Simulation summary

Q: What does PBE+D3(BJ) give for MoTaS3Se [P-6m2]?
A: The formation energy per atom is -0.96 eV/atom.

Q: What does vdW-DF-cx give for MgZnO2 [Cm] (remark: doubtful: it includes the strain energy of another functional's geometry)?
A: The formation energy per atom is -2.17 eV/atom.

Q: What does r²SCAN give for intermetallic Sr3In [Fm-3m] (remark: doubtful: it includes the strain energy of another functional's geometry)?
A: The formation energy per atom is -0.19 eV/atom.

Task: estimate the BLYP result for YGe2 [P6/mmm].
Answer: formation energy per atom -0.39 eV/atom